Computed values

[r2SCAN meta-GGA] Co5Ti6 [Immm]: cell volume per atom = 14 A^3/atom
[r2SCAN meta-GGA] CN [Pnnm] (remark: doubtful: the k-points may have missed a band edge, or a crossing of bands): electron band mass = 0.92 m0
[r²SCAN+D3(BJ)] C16H10O4S10 [P-1], pressurized to 1 GPa: d_max from C to its first coordination shell = 1.493 Å, volumetric change = -6.545 %
[r²SCANh] 2H-zinc selenide, ε_[11-20] = -1.5%, uniaxial: calculated minimum direct band gap = 2.402 eV [experimental value: unstrained ZnSe (wurtzite, P63mc): band gap = 2.79 eV (300 K, direct, light polarized normal to c, photoconductivity)]
[r2SCAN meta-GGA] CaCuBi [Pnma] (remark: doubtful: it relaxed to a cell whose proportions differ from the given one's by over 8%): enthalpy of formation = -0.6 eV atom⁻¹
[r2SCAN meta-GGA] CsIF [I4/mmm]: a-axis length = 4.396 Å, c lattice constant = 21.38 Å, crystallographic density Dx = 4.482 g/cm³, mean NN distance = 2.719 Å
[r2SCAN meta-GGA] YIr2Zn3 [P6/mmm]: density of states within about 0.2 eV of the Fermi energy = 0.856 states/eV per atom
[vdW-DF-C09] TiPtS4 [P2/m]: harmonic mean of the directional hole effective masses = 0.543 m0
[HSE06 hybrid DFT] SrCoPdO6 [P-31c]: highest spin magnetic moment among all atomic sites = 1.156 μB
[r2SCAN meta-GGA] CsCl-type uranium arsenide (remark: doubtful): G_Hill = 38.91 GPa, E_VRH = 103.8 GPa, C11 = 193.9 GPa, C12 = 59.61 GPa, C44 = 26.56 GPa, Poisson's ratio (Voigt–Reuss–Hill average) = 0.334
[r2SCAN meta-GGA] anti-CdI2-type tantalum hemicarbide, +3% biaxial strain in (11-20), no Poisson relaxation (remark: doubtful): avg. Fermi velocity vF = 4.212 10⁵ m/s
[r2SCAN meta-GGA] InAs [Pa-3]: mean NN distance = 2.617 Å, a-axis length = 7.475 Å, average In-site bond length (4 nearest neighbors) = 2.675 Å